First-principles data

Calculations on the reaction ZrCl* + F* + HCl(g) → ZrCl2* + HF(g) at a top Zr atom (originally bonded to 6 F; already out on the surface, 6.4 Å from its lattice site) on fluorinated monoclinic ZrO₂(1̄11) surface at a F coverage of 18.0 nm⁻² (reconstructed surface, 1.33 nm² cell) with rev-vdW-DF2//r²SCAN+rVV10 (remark: not checked against measurements; the surface has many rebuilt forms, and lower ones may exist; the surface is metastable, as it has a lower form) yield a reaction energy of ligand uptake of 0.27 eV.